Computed values

When Ti3Co2Ni [P-3m1] is calculated with r2SCAN, the mean net atomic charge of Ti from Bader analysis is 1.31 e, the mean net atomic charge of Co from Bader analysis is -1.30 e and the mean net atomic charge of Ni from Bader analysis is -1.32 e.